r²SCAN+rVV10 predicts that Be substituting for Al (site 4 of 5) in ordered Ga0.375Al0.625As0.5Sb0.5 (#156) (6.67% Be substitution) has a theoretical gap between the highest occupied and lowest unoccupied levels of 0.000 eV.